* BaPd3Ga2 [P6/mmm]: DFT-r2SCAN shear elastic modulus 43 GPa, Young's modulus 114 GPa
* orthorhombic RhSe2 [Pnma]: DFT-r2SCAN shear elastic modulus 48 GPa, Young's modulus 125 GPa
* orthorhombic CoTe2O5 [Pnma]: r2SCAN+U shear elastic modulus 24 GPa, Young's modulus 62 GPa
* cubic Ta2MnOs [Fm-3m]: DFT-r2SCAN shear elastic modulus 95 GPa, Young's modulus 254 GPa
* monoclinic GeV3O9 [Cc]: r2SCAN+U shear elastic modulus 32 GPa, Young's modulus 80 GPa
* monoclinic La2Sn2O7 [P21/c]: DFT-r2SCAN shear elastic modulus 42 GPa, Young's modulus 98 GPa
* MnRuAs2 [P21/m]: DFT-r2SCAN shear elastic modulus 65 GPa, Young's modulus 161 GPa
* tetragonal AgIn2AlAs2Te2 [P-4m2]: r2SCAN+rVV10 shear elastic modulus 20 GPa, Young's modulus 55 GPa
* monoclinic CuMg2InSe4 [Cm]: r2SCAN+rVV10 shear elastic modulus 18 GPa, Young's modulus 49 GPa
* Ti8C7N [Fm-3m]: DFT-r2SCAN shear elastic modulus 206 GPa, Young's modulus 492 GPa
* Co2Pt3 [I4/mmm]: DFT-r2SCAN shear elastic modulus 99 GPa, Young's modulus 260 GPa
* Bi2Ge3Se6 [R3m]: r2SCAN+D4 shear elastic modulus 17 GPa, Young's modulus 43 GPa
* orthorhombic Li11Sr3 [Immm]: r2SCAN+rVV10 shear elastic modulus 7 GPa, Young's modulus 17 GPa
* tetragonal CsGaTe2 [I-42d]: r2SCAN+rVV10 shear elastic modulus 10.7 GPa, Young's modulus 27.6 GPa
* orthorhombic Ni3B [Pnma]: DFT-r2SCAN shear elastic modulus 90 GPa, Young's modulus 240 GPa
* rhombohedral NbV15Si8O56 [R3]: DFT-r2SCAN shear elastic modulus 50 GPa, Young's modulus 120 GPa
* orthorhombic ScHf2N2 [Immm]: DFT-PBEsol shear elastic modulus 114 GPa, Young's modulus 283 GPa
* triclinic Co13Pd2 [P-1]: DFT-r2SCAN shear elastic modulus 81 GPa, Young's modulus 214 GPa
* bilayer ruthenate Ca3Ru2O7: r2SCAN+U shear elastic modulus 63 GPa, Young's modulus 165 GPa
* Zr3CoGa3 [Cmcm]: DFT-r2SCAN shear elastic modulus 71 GPa, Young's modulus 178 GPa
* hexagonal LaNbN2 [P63/mmc]: DFT-r2SCAN shear elastic modulus 122 GPa, Young's modulus 308 GPa
* hexagonal ZrRuAs [P-62m]: DFT-r2SCAN shear elastic modulus 88 GPa, Young's modulus 230 GPa
* trigonal Ti4CuO2 [P-3m1]: DFT-r2SCAN shear elastic modulus 94 GPa, Young's modulus 239 GPa
* orthorhombic ZrNb2C3 [Immm]: DFT-PBEsol shear elastic modulus 204 GPa, Young's modulus 496 GPa
* monoclinic Sc6GaTe3S2 [C2/m]: r2SCAN+rVV10 shear elastic modulus 52 GPa, Young's modulus 128 GPa
* monoclinic Co3Ir5 [C2/c]: DFT-r2SCAN shear elastic modulus 137 GPa, Young's modulus 356 GPa
* rhombohedral Ba3Mn2O8 [R-3m]: r2SCAN+U shear elastic modulus 35 GPa, Young's modulus 91 GPa
* Zr7MoO16 [P1]: DFT-r2SCAN shear elastic modulus 107 GPa, Young's modulus 275 GPa
* tetragonal ScHf5Si4 [P4/m]: DFT-r2SCAN shear elastic modulus 101 GPa, Young's modulus 244 GPa
* MnGe2Se4 [C2/m]: r2SCAN+rVV10 shear elastic modulus 15 GPa, Young's modulus 37 GPa
* cubic Y3In5O12 [Ia-3d]: DFT-r2SCAN shear elastic modulus 57 GPa, Young's modulus 152 GPa
* triclinic CeHf7O16 [P-1]: DFT-r2SCAN shear elastic modulus 85 GPa, Young's modulus 224 GPa